Simulation summary

CsBrClF [Cm] by r2SCAN → change of the mean refractive index with pressure 58.92 10⁻³ per GPa, largest acousto-optic figure of merit for longitudinal sound 106.2 10⁻¹⁵ s³/kg, largest Brillouin figure n⁷p²/ρv 1340.6 10⁻⁹ m² s/kg